Calculated properties

LAK ΔSCF on r2SCAN geometries predicts that an O atom (neighbours In at 2.09 Å (which has 6 O), In at 2.12 Å (5 O), In at 2.23 Å (5 O), In at 2.53 Å (5 O); 2.55 Å from the defect) at interstitial H (charge -1; as H on metal; nearest metals In at 1.8 Å, In at 2.0 Å, Ga at 3.2 Å, Zn at 3.3 Å and Ga at 3.5 Å) in amorphous phase of In-Ga-Zn-O with 3:1:1 cation stoichiometry (remark: not checked against measurements; a learned potential made the glass; usually not the lowest form at this charge; without the cell's charged background, about 0.2 eV higher per unit of positive charge) has an O 1s core-level binding energy shift relative to the O average in the defect-free film of -0.66 eV.
r2SCAN with semicore states predicts that an O atom (bonded to 1 In and 2 Ga at 1.86 to 2.09 Å) in amorphous indium-gallium oxide (1:5 In:Ga) (pristine, quenched model 3) (remark: such values missed their lab check; a learned potential made the glass) has an electric quadrupole coupling constant C_Q of the O-17 nucleus of 7.00 MHz.
rev-vdW-DF2 predicts that acac ligand detachment from Ir(acac)3* to give Ir(acac)2* + acac* on Ir(111) with Al preadsorbed at 11.2 × 10¹⁴ atoms/cm² (1.61 nm² cell, acac: acetylacetonate) (remark: this method missed its lab check on clean surfaces' barriers; the surface itself rearranges; the layer rearranges into a higher form than its reference, and a lower one may exist; the search may have missed a lower arrangement of the layer; DFT didn't follow the whole path) has a barrier height from the adsorbed reactant to the transition state of 0.43 eV and a TS energy vs. gas-phase reactant of -3.03 eV.
B3LYP-D4/C-PCM predicts that silicon–oxygen bond rupture by F⁻ in water for the SiF3–OZr(OH)3 cluster representing zirconium silicate (3 extra explicit H2O, [etchant] = 1 M, associative pathway) (remark: this method missed its lab check; the metal has fewer neighbors than in many solids, so may react far more easily than its film; the metal may hold too few waters; forms with a further bridge, which can be much lower, were left out) has a free-energy increase ΔG at 25 °C between the two states identified by ωB97M-V as setting the barrier of 41.7 kJ mol⁻¹.
optB88-vdW//rev-vdW-DF2 gives atomic Cl adsorbed on Si-terminated NbSi2(10-12) precovered with 13.7 Si per nm² (1.53 nm² of surface per periodic cell) (remark: the same calculation in rev-vdW-DF2 missed its lab check on clean surfaces; the surface itself rearranges; the layer has a lower arrangement that the search missed) an energy of adsorption (negative = exothermic) of -3.76 eV and a change in adsorbate binding energy from the clean surface (positive = weakened, negative = strengthened) of -0.09 eV.
DD-RSH-CAM predicts that cadmium on the beryllium site in wurtzite beryllium monoxide in P63mc, hexagonal has a most positive stable charge state of 2 e and a lower end of the stable charge-state range of -2 e.
HSE06 on r2SCAN+rVV10 geometries predicts that zinc blende GaN with Be on 25% of the cation sites and Ge on 25% of the cation sites (stress-free, one quasi-random Ga24Be12Ge12N48 cell) (remark: not checked against measurements) has a relative energy with respect to the wurtzite phase of -0.6 meV per formula unit.
ωB97M-V//ωB97X-D3(BJ) predicts that the gas-phase dissociation MoO2(NH2)(iPr-amd)⁻ → MoO2(iPr-amd)⁻ + NH2 (iPr-amd: N,N'-diisopropylacetamidinato) (remark: not checked against measurements) has a dissociation energy at 0 K of 2.59 eV.
r²SCAN predicts that a complex of barium on the hafnium site and aluminum on the hafnium site in baddeleyite-type hafnium(IV) oxide (net charge -3 e) (remark: such values missed their lab check, which had only other elements) has an initial-state Hf 4f core-level shift ΔE_B with respect to the perfect crystal for the atom at 2.9 Å from the defect centre of -0.59 eV and an initial-state Hf 4f core-level shift ΔE_B with respect to the perfect crystal for the atom at 3.0 Å from the defect centre of -0.97 eV.
r2SCAN+rVV10 on rev-vdW-DF2 geometries predicts that an ordered monolayer of the phosphonic acid C11H26NO3P (R-PO(OH)2 → RPO3H* + ½ H2, R = 11-aminoundecyl) on bare Ni(111) surface (remark: not checked against measurements; a small difference, which magnifies errors) has a ΔE per added molecule (3.21 → 3.85 molecules/nm², ΔE < 0 favorable) of -2.5 eV and a ΔE per added molecule (3.85 → 4.81 molecules/nm², ΔE < 0 favorable) of -3.0 eV.
r2SCAN with semicore states gives an O atom (bonded to 2 Ga and 1 Zn at 1.84 to 2.02 Å) in amorphous Ga-Zn oxide (Ga:Zn = 5:1) (defect-free, quenched sample 8) (remark: such values missed their lab check; a learned potential made the glass) an electric quadrupole coupling constant C_Q of the O-17 nucleus of 4.96 MHz.
transition-state theory on HSE06-D3(BJ)//r2SCAN+rVV10 with a ωB97M-V cluster correction gives the etch step (*Si)(*SiH)2Si• + SF4(g) → (*Si)(*SiH)2SiF + SF3(g) (the dangling bond taking F from SF4) on Si(110), with one H on each top Si atom (1.25 nm² cell) (remark: r2SCAN+rVV10 missed its lab check on barriers; semilocal DFT tends to lower or remove radicals' barriers) a log10 of the rate of passage through the TS in s⁻¹ per free site from the gas-phase reactant at 1 Torr and 25 °C of -2.8, a log10 of the rate of passage through the TS in s⁻¹ per free site from the gas-phase reactant at 1 Torr and 250 °C of -0.8, a log10 of the rate of passage through the TS in s⁻¹ per free site from the gas-phase reactant at 1 Torr and 600 °C of 0.5, a log base 10 of the per-second reaction rate constant of the adsorbed species at 25 °C of 6.1 and a log base 10 of the per-second reaction rate constant of the adsorbed species at 250 °C of 9.1.
r2SCAN+rVV10 predicts that the band of the Al-O stretch of O bonded to Al, Ga and In (mixed with the Ga-O stretch of O bonded to Al, Ga and In; the higher in wavenumber of 2 such; one mode per cell) at the reacting site after the step O-H* + O-AlMe2* → (O)2AlMe* + CH4 (earlier: AlMe3 monomer binds at O-H and loses Me as CH4) on amorphous InGaZnO4 with 6.9 OH per nm² (1.2 nm² cell) (remark: one small patch, and a learned potential made the glass; the product may have lower forms) has a d_avg of the bonds involved in the stretching mode of 1.800 angstrom.
r2SCAN+rVV10 predicts that one Ar atom in Si-rich a-SiN:H with 13 at.% H (Si52N56H16 model) (at one cell's bottleneck, in a ring of 6 Si and 4 N atoms, centred 1.83 Å from the nearest atom of the undisturbed glass, closest contact Ar to N 2.42 Å) (remark: not checked against measurements; the glass is a bond-switching model) has an activation energy for permeation, from the gas phase to the top of the easiest path through the glass of 4.96 eV, a migration energy E_m (deepest site to the peak of the lowest-barrier path across the glass) of 5.05 eV and a ZPE correction to the permeation barrier of 0.04 eV.
rev-vdW-DF2 gives an adlayer of CuCp on Al/Cu-terminated θ-CuAl2(101) (1.88 nm² of surface per periodic cell) an electron work function at a surface coverage of 0.5 nm⁻² of 4.30 eV, an average Bader charge per adsorbate at a coverage of 0.5 nm⁻² of -1.32 e, an electron work function at a surface coverage of 1.1 nm⁻² of 4.08 eV, an average Bader charge per adsorbate at a coverage of 1.1 nm⁻² of -1.34 e, an electron work function at a surface coverage of 2.7 nm⁻² of 4.04 eV and an average Bader charge per adsorbate at a coverage of 2.7 nm⁻² of -1.21 e.
r2SCAN ΔSCF on r2SCAN+rVV10 geometries gives a Ge atom (bonded to 4 H) of intact adsorbed GeH4 on clean β-Si3N4(0001) slab (areal coverage of 0.67 per square nanometer) (remark: its lab check passed, but had no case like this; the surface is metastable, as it has a lower form; a 3p hole stands in for the 3d one; at best metastable, as a reacted form is lower) a binding energy E_b of the germanium 3d5/2 level with respect to the vacuum level of the surface without adsorbates (calibrated to one measured line) of 36.58 eV.
r2SCAN+rVV10 gives the reaction H* + H* → H2(g) (recombinative desorption) at two neighbouring top atoms (In-H and In-H) on H-covered InN(0001) (H on three top atoms in four, 1.30 nm² cell) a ZPE contribution to the activation energy of -0.06 eV and a ZPE contribution to the reaction energy, taken to the separated products of -0.07 eV.
r²SCAN gives O interstitial near the amorphous HfO2/amorphous Al2O3 interface (3.1 Å into amorphous HfO2 from interface 1, bonded to 2 Hf + 1 O at charge +2 and to 3 Hf at charge -2, E_F at the VBM of amorphous HfO2, vs O2 molecules) (remark: one site in one model; includes a wider rearrangement of the stack; the defect moves or rebonds away from this site; not converged with the cell's size; not checked against measurements) a defect formation energy E_f for q = 0 of 0.43 eV and a defect formation energy E_f for q = -1 of 1.25 eV.
r2SCAN ΔSCF predicts that an O atom (bonded to 1 Al at 1.82 Å, 1 Hf at 2.05 Å and 1 W at 2.12 Å; bonded to the added Al; 1.3 Å outside the electrode's outer plane) at Al on W's site (in the electrode's outer plane) in a stack of W(110)/a-HfO2/W(110) stack with 6.2 extra O atoms per nm² (remark: atoms' shifts narrowly missed their lab check; one small model of the interface; the stack has a lower, rebuilt form) has an O 1s BE shift vs. the same atom without the defect of -0.22 eV.
r2SCAN ΔSCF on r2SCAN+rVV10 geometries gives a Cl atom (bonded to Mo) of intact adsorbed MoCl5 on α-cristobalite SiO2(101) with 4.9 single silanols per nm² (coverage 0.61 per nm²) (remark: not checked against measurements) a Cl 2p3/2 binding energy minus that of Cl bonded to H in gaseous HCl of -2.18 eV, a Cl 2p3/2 BE shift, initial-state part (reference: Cl bonded to H in gas-phase HCl) of 0.77 eV and a Cl 2p3/2 BE shift due to final-state effects, referenced to Cl bound to H in HCl vapor of -2.95 eV.
r2SCAN+rVV10 predicts that SiH2Cl2 adsorbed on bare NiO(100) (coverage 0.73 per nm², intact) (remark: no Hubbard U) has a net Bader charge of the adsorbate of 0.14 e, a vacuum level shift upon adsorption of 0.68 eV and an adsorbate magnetic moment, Hirshfeld spin analysis, magnitude of 0.00 μB.
r2SCAN with semicore states predicts that a Zn atom (bonded to 4 O at 1.94 to 2.02 Å) (the higher in coupling of 2 such) in amorphous phase of In-Ga-Zn-O with 1:1:4 cation stoichiometry (pristine, quenched model 6) (remark: such values missed their lab check; a learned potential made the glass) has a nuclear quadrupole coupling constant C_Q of ⁶⁷Zn of 24.6 MHz.
r2SCAN+rVV10 predicts that the Ta(110) surface carrying 9.8 adsorbed chlorine atoms per nm², with no termination before adsorption (simulation cell with a 0.92 nm² cross-section parallel to the surface) has a mean QTAIM (Bader) atomic charge in the starting surface, surface Ta subsequently bonded to 2 added Cl of -0.12 e, a mean net atomic charge (Bader) after modification, surface Ta with 2 added Cl neighbors of 0.34 e, a mean d(Ta–Ta) of intact back bonds, pre-modification, surface Ta receiving 2 added Cl of 2.825 angstrom and a mean Ta–Ta back-bond length after modification, intact back bonds of surface Ta bonded to 2 added Cl of 2.839 angstrom.
DD-r2SCAN gives a complex of a silicon-site vacancy and boron on the carbon site in 4H-carborundum in P63mc, hexagonal (h site of Si, k site of C, net magnetization 1 μB in the 0 charge state and 2 μB in the -1 charge state, 0 charge state in a metastable structure) (remark: the same atoms are lower as another defect; may be a broken-symmetry spin state; such barriers missed their lab check, and real ones can be far lower) a Marcus barrier for hole capture in charge state -1 of 0.85 eV.